Computed values

We ran PET-OMat-S+D3(BJ) (machine-learned potential) on C2H7ClN4O5 [P21/c] (at 2 GPa) and found that its lowest optical phonon at the zone centre (negative if imaginary) is 59.56 cm⁻¹.